Calculated properties

r²SCAN+rVV10 predicts that ZrP$_2$Se$_6$ (R3, No. 146) has a formation energy from the elements of -0.6 eV per atom.
HSE predicts that BaZnPF (P4/nmm, No. 129) has a formation energy from the elements of -2.0 eV per atom.
r²SCAN predicts that PaNi3 (R-3m) has a formation energy from the elements of -0.4 eV per atom.
GGA-PBEsol predicts that Mg3Ti9O20 (Cm) has a formation energy from the elements of -3.1 eV per atom.
r²SCAN gives HfIrSn (P-62m, No. 189) a formation energy from the elements of -0.8 eV per atom.
r²SCAN predicts that Zr$_2$Nb$_3$Re (R-3m, No. 166) has a formation energy from the elements of -0.2 eV per atom.
r²SCAN+rVV10 gives Sc$_4$S (R-3m, No. 166) a formation energy from the elements of -0.8 eV per atom.
r²SCAN predicts that B1 MgS has a formation energy from the elements of -1.7 eV per atom. Experimentally, MgS (Fm-3m) has a formation enthalpy of -347 kJ/mol (298 K).
r²SCAN predicts that Nd$_5$Bi$_3$ (P6$_3$/mcm, No. 193) has a formation energy from the elements of -0.9 eV per atom.
r²SCAN0 gives Sr$_{16}$SbSi$_7$O$_{32}$ (P1, No. 1) a formation energy from the elements of -3.2 eV per atom.
r²SCAN predicts that Al4C2SeS (P21) has a formation energy from the elements of -0.7 eV per atom.
r²SCAN predicts that Ti3C2 (C2/m) has a formation energy from the elements of -0.8 eV per atom.